Computed values

GaCl3 adsorbed on bare Rh(111) (coverage 1.01 per nm², intact) was studied in vdW-DF2 (remark: at best metastable, as a reacted form is lower in r2SCAN+rVV10), where its d_min(Ga_ads-Rh_surf) equals 2.45 angstrom.

Within r2SCAN meta-GGA, hydrogen interstitial near the heterointerface of an amorphous Al2O3 film on amorphous InGa3Zn2O8 (2.6 Å from interface 1 in a-Al2O3, bonded to 1 O for q = +1 and to 1 Al for q = -1) (remark: one site in one model; the same calculation in HSE06 missed its lab check) is found to have an effective correlation energy U (negative for negative-U behavior), charge state 0 of -3.22 eV.

fluorine incorporated in place of oxygen in an amorphous In-Ga-O network (In-to-Ga ratio of 1 to 1) (at an O site with original Ga–O bonds of 1.82 and 2.01 Å and In–O bonds of 2.16 and 2.20 Å) was studied in r2SCAN meta-GGA (remark: a learned potential made the glass; not checked against measurements; one site in one model), where its incorporation energy of ½F2 into the O vacancy (initial charge 0, final charge +1, Fermi energy at the CBM, negative if exothermic) equals -4.50 eV and its incorporation energy of ½F2 into the O vacancy (initial charge +2, final charge +1, Fermi energy at the CBM, negative if exothermic) equals -3.44 eV.

An O atom (bonded to 3 In and 1 Ga; 3.85 Å from the defect) at an O vacancy holding two H (charge +2; as one H on metal and a hydroxyl; the missing O was bonded to 2 In and 2 Ga; nearest metals Ga at 1.8 Å, Ga at 2.2 Å, In at 2.4 Å, In at 2.5 Å and Zn at 3.5 Å) in amorphous In-Ga-Zn oxide (In:Ga:Zn = 4:2:3) was studied in HSE06 on r2SCAN geometries (remark: such values missed their lab check; a learned potential made the glass), where its ¹⁷O quadrupolar coupling constant C_Q equals 1.33 MHz.

Off-center Cl on Si's site in calcium disilicide (space group #166) (Si site, Wyckoff 6c, nearest neighbor Si, dNN = 2.43 Å) was studied in GGA-PBEsol (remark: not checked against measurements; it's magnetic in only some functionals), where its E_f − E_f,min for Cl sites, Ca-rich limit bounded by zero native defect formation energy equals 0.38 eV, its E_f − E_f,min for Cl sites, Si-rich limit bounded by zero native defect formation energy equals 1.91 eV and its formation energy relative to the most stable Cl site, at the midpoint of the chemical potential range equals 0.38 eV.

The reaction C5H13O2Si* → C3H7* + C2H6O2Si* at a full inhibitor layer of trimethoxy(propyl)silane (bound by Si(nPr)(OMe)3 → SiC5H13O2* + CH2O* + ½ H2; 2.0 per nm²) on clean Mo(110) surface (1.54 nm² of surface per supercell) was studied in transition-state theory on r2SCAN+rVV10 (remark: this method missed its lab check on layers' densities and losses; a higher saddle may lie on the way; other bonds change too; the products may lie far above their lowest places), where its decadic logarithm of the reverse reaction rate constant, k in s⁻¹, at 250 °C equals 7.6.

Within DD-PBE0 on HSE06 geometries, Ta_i in monoclinic hafnium dioxide (charge +2, spin 1/2, about C1 symmetry, nucleus: O with 3 Hf at 2.11 to 2.32 Å and 1 Ta at 2.19 Å, 2.19 Å from the atom with the most spin) is found to have an isotropic ¹⁷O hyperfine constant A_iso of -2.37 MHz, an anisotropic part b of the ¹⁷O hyperfine interaction (A∥ = a_iso + 2b) of -2.97 MHz and a spin density integrated over the atom's Voronoi cell of 0.034 electrons.

molybdenum on the boron site in freestanding monolayer h-BN was studied in rev-vdW-DF2 (remark: depends on the cell's size; a lower bound, as the guest's own compounds aren't counted; not checked against measurements), where its neutral defect formation energy (B-rich, Mo from bcc Mo) equals 7.02 eV and its neutral defect formation energy (N-rich, Mo from bcc Mo) equals 4.47 eV.

a single carbon solute atom on a substitutional site 0.7 Å below the (10-10) surface of ruthenium (C shifts off the site during geometry optimization) was studied in BEEF-vdW on rescaled rev-vdW-DF2 geometries (remark: the same calculation in rev-vdW-DF2 missed its lab check on pure metals), where its C-on-Ru formation energy E_form (chemical potentials: gas-phase CH4 − 2 H2 for C, elemental solid for Ru) equals 2.91 eV and its E_seg (vs. equivalent site 4.6 Å deep, negative when this site is preferred) equals -1.65 eV.

Within optB88-vdW//rev-vdW-DF2, the reaction Al(C2H5)3Cl* + RuCl3* → Al(C2H5)2Cl* + Ru(C2H5)Cl3* on Al-terminated RuAl(100) (remark: this method puts whole depositions too far uphill; a pose with a barely broken bond is lower; a bond is so stretched that an adsorbate may be little more than its pieces) is found to have a reaction energy for separately adsorbed reactants and products of -0.80 eV.

Within DD-RSH-CAM, interstitial Cl in ZrO2 (space group Pca21) (remark: the guest may have taken a host atom's site) is found to have a shortest Cl–Zr bond length, q = +1 of 2.39 angstrom, a shortest Cl–Zr bond length, q = -1 of 2.39 angstrom and a shortest Cl–Zr bond length, q = -2 of 2.41 angstrom.

B on Si's site at the Frank partial of interstitial type in Si (space group Fd-3m) (Burgers vector 1/3⟨111⟩, line along ⟨110⟩, fault plane (111), core structure: 5/7 ring, with every atom fourfold, one defect per 15.4 Å of line) was studied in r2SCAN meta-GGA, where its d_min(B–X) in bulk, X = any neighboring atom, charge state -1 equals 2.08 angstrom and its Löwdin charge of B in the bulk, charge state -1 equals -0.76 e.

Within dielectric-dependent range-separated hybrid r2SCAN, an adatom of Bi on free-standing monolayer 1T-ZrSe2 is found to have an equilibrium charge state at midgap of 1 e, a most positive stable charge state of 2 e and a smallest stable q (signed) of 0.00 e.

Within a collision-limit estimate on ωB97M(2)//PBE0-D3(BJ) with Lindemann falloff, the gas-phase reaction WCl3 → WCl2 + Cl (remark: not checked against measurements; a ground state's spin is unsure) is found to have an upper bound on the rate constant as log10(k/s⁻¹), 300 °C, 100 Pa N2 of -25.1.

Within r2SCAN+rVV10, the reaction HfCp(NMe2)3 → Hf(C5H5)(NMe2)2* + NMe2* (opening one of the surface's Si-N bonds; HfCp(NMe2)3 = (cyclopentadienyl)tris(dimethylamido)hafnium) on amorphous Si3N4 bearing 4.3 fluorine atoms and 4.3 NH groups per square nanometer (1.16 nm² of surface per supercell) (remark: its edge-sharing tetrahedra may be unusually reactive; one patch of a glass that a learned potential made; the slab has a lower form) is found to have a d(Hf–N) of the new bond in the product of 2.10 angstrom and a d(N–Si) of the new bond in the product of 1.71 angstrom.

wurtzite Al0.75Sc0.25N with 8.33% Ga on the cation sublattice ((0001)-oriented film at -2% biaxial strain, single Al32Sc12Ga4N48 special quasirandom structure, lowest unconstrained polarization-switching path found for 48 formula units) was studied in r2SCAN+rVV10, where its volume per cation site at the transition state equals 22.80 Å3, its transition-state c/a ratio equals 1.670 and its calculated band gap (at the transition state) equals 3.61 eV.

N_i-N_i in gallium(III) nitride (in the q = 0 charge state) was studied in r2SCAN meta-GGA (remark: such values missed their lab check), where its nitrogen 1s initial-state core-level shift (CLS) in binding energy with respect to the pristine crystal, for the one atom with the lower value among 2 inequivalent types 3.1 Å from the center of the defect equals -0.35 eV, its initial-state N 1s core-level binding energy shift relative to the pristine crystal for an atom 3.1 Å from the defect center (higher value of 2 inequivalent site types at that distance) equals 0.19 eV and its N 1s initial-state CLS (binding-energy scale, perfect-crystal reference) of one atom at a distance of 3.3 Å from the defect centre equals -0.17 eV.

An O atom (bonded to 3 In and 1 Zn; 2.75 Å from the defect) at an O vacancy holding two H (charge +2; as one H on metal and a hydroxyl; the missing O was bonded to 2 In and 2 Zn; nearest metals Zn at 1.9 Å, Zn at 2.0 Å, In at 2.3 Å, In at 2.7 Å and Ga at 3.5 Å) in underdense amorphous InGaZnO4 of density 5.24 g/cm³ was studied in HSE06 on r2SCAN geometries (remark: such values missed their lab check; a learned potential made the glass), where its ¹⁷O quadrupolar coupling constant C_Q equals 3.53 MHz.

Within rev-vdW-DF2, surface-bound Ti(C2H5)Cl3 on aluminum-terminated Al3Ti(110) is found to have a C-C bond length of the adsorbed species of 1.54 angstrom and a longest Ti-Cl bond length in the adsorbate of 2.47 angstrom.

Within r2SCAN+rVV10, bismuth-doped ZrO2 in the polar Pca2_1 phase, Bi on 12.5% of cation sites with compensating V_O on 3.12% of O sites (cell and ions relaxed to zero stress, single Zr28Bi4O62 SQS cell, single-domain state, 1 along the long axis, 3 along P measured from the fluorite phase) (remark: not checked against measurements) is found to have a clamped-film piezoelectric coefficient d33,f along c of -6.66 pm/V.

The reaction SiH2* → SiH* + H* (decomposition of an adsorbed fragment; the group's H moves to a surface Si atom that is two bonds from its site) bridging the two atoms of one dimer (Si and Si) on otherwise bare Si(001)-(2×1) with one Ge atom immediately beneath the site (slab model with a 2.36 nm² lateral cell) was studied in RPBE//r2SCAN+rVV10 (remark: not checked against measurements; the path was followed in a higher electronic state), where its energy of reaction equals 0.20 eV.

the gas-phase dissociation Ti(NH2)(NMe2) → Ti(NMe2) + NH2 was studied in CCSD(T)//ωB97X-D3(BJ) (remark: not checked against measurements; a structure keeps a stray imaginary mode; a ground state's spin is unsure), where its dissociation energy at 0 K equals 4.25 eV.

Within GGA-PBEsol, hexagonal wurtzite AlN having Zn on 18.8% of its cation sites and compensating vacancies on 6.25% of its N sites (zero external stress, random alloy modelled by one Al39Zn9N45 SQS) is found to have a static k value perpendicular to the c-axis at fixed strain of 8.51 and a static dielectric constant parallel to c at constant strain, ε∥^S of 10.41.

The band of the umbrella of SiH3 bonded to O (one mode per cell) at the reacting site after the step O-H* + SiH3(NiPr2) → O-SiH3* + HNiPr2 on amorphous SiO2 slab bearing 4.1 OH per square nanometer of surface (computational cell 1.5 nm² in area) was studied in r2SCAN+rVV10 (remark: not checked against measurements; one small patch, and a learned potential made the glass; the product may have lower forms), where its infrared band strength per cell for out-of-plane polarisation equals 5.5 km/mol.